First-principles data

formula; system; theory; remark; result
porous organosilica glass (SiCOH) with Me/Si = 2/3 (simulation cell: Si₂₇C₁₈O₄₅H₅₄); reaction Si-O + NH3 → Si-NH2 + H-O of one molecule with one Si-O bond, at one 1.62 Å bond picked as typical, with the attacked Si bonded to 3 O and 1 C, and the leaving O to 2 Si at an angle of 141° to the bond, before the molecule comes; r²SCAN+rVV10; the glass is a bond-switching model; "attacked-Si Bader charge 3.15 e; partial charge (Bader) on the leaving O -1.64 e"
amorphous SiCN:H with a hydrogen content of 39 at.% (simulation cell Si₃₆N₂₂C₂₈H₅₄); reaction Si-N + H2 → Si-H + H-N of one molecule with one Si-N bond, at one 1.79 Å bond picked for a low transition state, with the attacked Si bonded to 1 N and 3 C, and the leaving N to 3 Si at angles of 106° and 115° to the bond, before the molecule comes; r²SCAN+rVV10; the glass is a bond-switching model; "attacked-Si Bader charge 2.86 e; partial charge (Bader) on the leaving N -2.30 e"
densified amorphous SiO2; reaction Si-O + H2O → Si-OH + H-O of one molecule with one Si-O bond, at one 1.64 Å bond picked for a low product, with the attacked Si bonded to 4 O, and the leaving O to 2 Si at an angle of 123° to the bond, before the molecule comes; r²SCAN+rVV10; the glass is a bond-switching model; "attacked-Si Bader charge 3.26 e; partial charge (Bader) on the leaving O -1.62 e"